DFT results

Calculations on ScZrSnC [P-3m1] with HSE yield a lowest optical phonon at the zone centre (negative if imaginary) of 65.11 cm⁻¹.

With MACE-MPA-0 (machine-learned potential), we obtain for Ti2AlRh intermetallic [P4/mmm] (remark: doubtful: it relaxed to a cell whose proportions differ from the given one's by over 8%) a bulk modulus of 148 GPa.

With GGA-PBEsol, we obtain for Lu2S2Te [Immm] a theoretical smallest direct gap of 1.907 eV.

Calculations on Al2BPAs2 [P3m1] (biaxial ε_∥ = +1%, (0001) plane) with MACE-MPA-0 (machine-learned potential) yield an energy relative to the unstrained cell of 1.534 meV/atom and a mean in-plane stress, positive in tension of 1.262 GPa.

Calculations on BiHgOSe [C2] (lattice parameters set to HgBiOS values) with r²SCAN yield a theoretical band gap of 1.20 eV.

Calculations on Co2NiAl [P4/mmm] (-3% uniaxial strain along [110]) with HSE03 yield a density of states within about 0.2 eV of the Fermi level of 0.312 states/eV per atom, a spin polarisation near the Fermi level of -1.49 %, a largest spin moment on one atom of 1.992 μB, an energy relative to the unstrained cell of 13.16 meV/atom and a uniaxial stress, positive in tension of -12.23 GPa.

With r2SCAN+D3(BJ), we obtain for the magnesium zinc sulfide Mg3Zn4S7 [R3m] a theoretical smallest direct gap of 2.898 eV.

With GGA-PBEsol, we obtain for the hafnium vanadium titanium nitride HfVTi2N4 [Pmm2] a bulk modulus of 296 GPa.